Formula; Space group; System; Method; Remark; Result; observed
β-quartz silica (11-22); -; terminated by O over Si, from the bulk band edges; HSE; -; conduction band minimum below the vacuum level 2.44 eV; SiO2 (amorphous): electron affinity 0.9 eV (298 K)
Al4C2SeS; I-4, No. 82; selenium vacancy (V_Se); r²SCAN with HSE06 band edges; further charges may be stable; "ZPL for capture of a valence-band hole (initial charge state +1) 1.31 eV; lattice relaxation energy for hole capture by the +1 charge state 0.60 eV; average phonon energy for hole capture in charge state +1 42 meV; lower bound on the Huang–Rhys factor S for hole capture in charge state +1 14.3; ΔEb (classical, nonradiative hole capture, q = +1) 0.21 eV; emission maximum assuming radiative hole capture by a center of charge +1 0.71 eV"; -
full-Heusler Ru2TiSn; -; arsenic at the tin position (As_Sn); DD-RSH-CAM; further charges may be stable; "ε(0/+) − Ev 0.42 eV; Ec − ε(0/+) 0.00 eV"; -
ScCo3C; Pm-3m, No. 221; isolated In solute atom; r²SCAN; "it replaces Sc; with a chemical potential of -0.83 eV for the replaced atom"; solution enthalpy referenced to the pure solute element 0.56 eV; -